Formula; Symmetry; System; Method; Remark; Result; experimental value
D022 VPt3; I4/mmm; -; LDA; -; "mean density of states in a window of roughly ±0.2 eV centred on EF 1.043 states/eV per atom; average Fermi velocity 2.859 10⁵ m/s; largest on-site spin moment 0.092 μ_B"; VPt3 (phase not stated): ordered moment = 1 μB (for V, 1.7 K, atomically ordered)
TiCo2P2(11-20) surface; P-3m1; 3.6 Å film; BEEF-vdW; -; "mean density of states in a window of roughly ±0.2 eV centred on EF 1.111 states/eV per atom; spin polarization ratio near the Fermi energy -44.84 %"; -
CuSbSe(100) surface; Pmn2_1; 7.7 Å film; vdW-DF-cx; -; mean density of states in a window of roughly ±0.2 eV centred on EF 0.301 states/eV per atom; -
Fe2Pt2Ni3; I4/mmm; -; PBEsol; -; "mean density of states in a window of roughly ±0.2 eV centred on EF 1.234 states/eV per atom; spin polarization ratio near the Fermi energy -61.73 %; VRH shear modulus G 80.25 GPa; VRH Young's modulus 215.6 GPa; elastic tensor component C11 390.3 GPa; elastic tensor component C12 121.0 GPa"; -
NbNi4(100) surface; Imma; 7.6 Å film; HSE06; -; mean density of states in a window of roughly ±0.2 eV centred on EF 0.452 states/eV per atom; -
Ti2Co3Al2(11-20) surface; R3m; 5.5 Å film; r2SCAN; doubtful: the cells may differ in a second way, such as a distortion that only some of them made, so their differences needn't come from the stated change; mean density of states in a window of roughly ±0.2 eV centred on EF 0.575 states/eV per atom; -
CoNiCu2(11-20) surface; P3m1; 3.7 Å film; PBEsol; -; "mean density of states in a window of roughly ±0.2 eV centred on EF 1.073 states/eV per atom; spin polarization ratio near the Fermi energy -68.23 %; largest on-site spin moment 1.946 μ_B"; -
CoPt5; P-62m; (10-10) surface, 8.2 Å film; PBEsol; -; "mean density of states in a window of roughly ±0.2 eV centred on EF 1.495 states/eV per atom; spin polarization ratio near the Fermi energy -17.77 %; largest on-site spin moment 2.124 μ_B"; -